{"formula": "MoNbRuV", "sg": "F-43m", "case": "99Ru Mössbauer effect", "xc": "r2SCAN", "Ru isomer shift δ (vs. Ru metal) [mm/s]": 0.10, "electric quadrupole interaction parameter eQV_zz for ruthenium [mm/s]": 0.00}